First-principles data

## cubic dititanium carbide
PBEsol results
computed VBM–CBM gap: 0.00 eV

## tetragonal CoGe2LaSi (I4mm, No. 107)
r2SCAN results
computed VBM–CBM gap: 0.00 eV